Simulation summary

Calculations on an O vacancy near the interface of SiO2 on Si(001) (model 3) (5.6 Å into the amorphous SiO2 from interface 1, at a site bonded to 2 Si) with HISS (remark: one site in one model; a metastable level in HSE06; includes a wider rearrangement of the stack; not converged with the cell's size; the same calculation in HSE06 missed its lab check) yield a trap energy E$_T$ − E$_V$ for the +2/+1 transition, referenced to the Si valence band of 1.35 eV.